First-principles data

KNaGdTaO5 (P4/nmm) / r2SCAN / density: 6.05 g/cm³ / energy above competing phases: -12 meV/atom / cohesive energy: 6.09 eV/atom
Ba3 Mg2 O14 Si4 Sr1 (Cm, no. 8) / r2SCAN+rVV10 / density: 4.16 g/cm³ / energy above competing phases: 5 meV/atom / cohesive energy: 6.23 eV/atom
B1 Li2 (Cmcm, no. 63) / r2SCAN / density: 1.01 g/cm³ / energy above competing phases: 31 meV/atom / cohesive energy: 3.25 eV/atom / states at Fermi level: 0.27 per eV per atom
Cd2 P2 Sr1 (P$\bar{3}$m1, no. 164) / r2SCAN / density: 5.18 g/cm³ / energy above competing phases: -92 meV/atom / cohesive energy: 2.89 eV/atom
Ba1 Ca7 Nb8 O32 (P1, no. 1) / r2SCAN / density: 4.00 g/cm³ / energy above competing phases: 81 meV/atom / cohesive energy: 6.17 eV/atom
Bi10 Sr11 (Immm, no. 71) / r2SCAN+rVV10 / density: 6.71 g/cm³ / energy above competing phases: -18 meV/atom / cohesive energy: 3.30 eV/atom / states at Fermi level: 0.19 per eV per atom
rock-salt BaO (Fm-3m), no spin / r2SCAN / density: 5.98 g/cm³ / cohesive energy: 5.20 eV/atom [lab value: BaO (Fm-3m): cohesive energy = 5.15 eV per atom (from formation heats); BaO (rock salt, Fm-3m): density = 6.001 g/cm³ (296 K, X-ray density)]
La1 Li3 Pd2 (P6/mmm, no. 191) / r2SCAN / density: 5.54 g/cm³ / energy above competing phases: 36 meV/atom / cohesive energy: 3.24 eV/atom / states at Fermi level: 0.28 per eV per atom
Mg1 Te5 Zn4 (P3m1, no. 156) / r2SCAN+rVV10 / density: 5.27 g/cm³ / energy above competing phases: 17 meV/atom / cohesive energy: 2.72 eV/atom
Nb5 S8 (P312, no. 149) / r2SCAN / density: 4.88 g/cm³ / energy above competing phases: 9 meV/atom / cohesive energy: 5.61 eV/atom / states at Fermi level: 0.28 per eV per atom
Ba1 Ni1 Si2 (Pmmn, no. 59) / r2SCAN / density: 5.06 g/cm³ / energy above competing phases: -28 meV/atom / cohesive energy: 4.58 eV/atom / states at Fermi level: 0.40 per eV per atom
Ba1 Li1 N1 (P4$_{2}$/mmc, no. 131) / r2SCAN / density: 4.25 g/cm³ / energy above competing phases: 55 meV/atom / cohesive energy: 3.29 eV/atom / states at Fermi level: 0.04 per eV per atom